monoclinic GeSi2O6 [C2], (0 0 1) face, against: CdTe; band alignment (HSE06, as a correction to r2SCAN+rVV10); HSE06 conduction band offset relative to CdTe for the most stable surface: 1.22 eV; HSE06 hole injection barrier from CdTe at the lowest-energy surface: 4.01 eV; lowest carrier injection barrier from CdTe calculated with the HSE06 hybrid functional: 1.22 eV